ordered Mg0.8Zn0.2Se (R3m, #160) by r2SCAN+rVV10 (remark: without LO-TO splitting) => highest phonon wavenumber at q = 0 (without LO–TO splitting) 339 cm-1
W2N (ditungsten nitride) (P63/mmc, #194) by PBEsol + spin-orbit coupling => electron-phonon interaction constant λel-ph 0.48, Σλ_ν/λ for the three lowest phonon branches (ν = 1–3) 27 %, superconducting Tc 1.3 K, anisotropic superconducting transition temperature 1.6 K, McMillan Tc 1.6 K, Tc (Allen-Dynes) 1.6 K
AuInS2 (R-3m) by r2SCAN meta-GGA => root-mean-square displacement of Au along one axis at 298 K 0.140 angstrom, root-mean-square displacement of In along one axis at 298 K 0.117 angstrom, root-mean-square displacement of S along one axis at 298 K 0.108 angstrom
ZnFeAlO4 (Imma) by r2SCAN+U => mean atomic volume 10.1 Å³/atom
Cl5 K1 Sn2 (I4/mcm, #140), CB electrons by r2SCAN + spin-orbit coupling => S (900 K, doping 1e+18 cm⁻³) -670 uV/K, S (900 K, doping 1e+19 cm⁻³) -473 uV/K, S (900 K, doping 1e+20 cm⁻³) -281 uV/K, S (900 K, doping 1e+21 cm⁻³) -132 uV/K
beta′-Mg9Si5, T = 300 K by r2SCAN meta-GGA => cubic-to-harmonic force ratio in percent at classical thermal displacements 21, four-phonon percentage of the total scattering rate of heat-carrying phonons 6, coherence contribution to lattice thermal conductivity in percent 21
ordered MgTe0.75S0.25 (Pmn21, #31) by r2SCAN and r2SCAN+rVV10 (remark: signs depend on the cell's orientation) => electronic part of the linear electro-optic coefficient r33 0.71 pm/V, electronic part of the linear electro-optic coefficient r51 -0.51 pm/V, electronic part of the linear electro-optic coefficient r42 -0.53 pm/V, electronic part of the linear electro-optic coefficient r23 -0.54 pm/V, electronic part of the linear electro-optic coefficient r13 -0.52 pm/V
As2 S2 Se1 (P21/c, #14), T = 300 K by r2SCAN+rVV10 => lattice contribution to the thermal conductivity 1.5 W/m·K, phonon thermal conductivity of the isotopically pure crystal 1.5 W/m·K, lattice thermal conductivity of a polycrystal with 100 nm grains 1.1 W/m·K, thermal diffusivity due to phonons 0.92 mm²/s, CV per unit volume 1.58 MJ/(m³ K), heat-capacity-weighted relative anharmonic linewidth (% of phonon frequency) 1.7